formula & space group & system & theory & remark & result & expt. \\
\hline
tetragonal CoMoCu & P4/nmm, tetragonal & - & EAM (force field) & - & K_0 150 GPa & - \\
monoclinic NaAuSrSe2 & P2/c, monoclinic & - & PBEsol & - & low-frequency dielectric constant 11.1 & - \\
GeAs2S4 & R-3m & - & optB86b-vdW & - & computed energy band gap 0.77 eV & - \\
InAl3P2As2 & R3m & at 2 GPa & PBEsol & without LO-TO splitting & ω_max(Γ) 457 cm⁻¹ & - \\
NiAs-type BaO & P63/mmc & started as P63/mmc & PET-OMAD-S (machine-learned potential) & - & K_0 71 GPa & BaO (Fm-3m): bulk modulus = 74.06 GPa (298 K, isothermal) \\
SnSi2Ge3 & I-4m2 & -1% uniaxial strain along [001] & WC & - & total energy per atom referenced to zero strain 0.673 meV atom⁻¹; σ (uniaxial, tension positive) -0.866 GPa & - \\
trigonal ZrTaSnS6 & P3m1, trigonal & under an applied pressure of 3 GPa & rVV10 & - & electronic DOS in a window of about ±0.2 eV centered on the Fermi energy 0.295 states/eV per atom & - \\
triclinic CuAgGeS2Te & P1, triclinic & - & r²SCAN & - & computed energy band gap 0.50 eV & - \\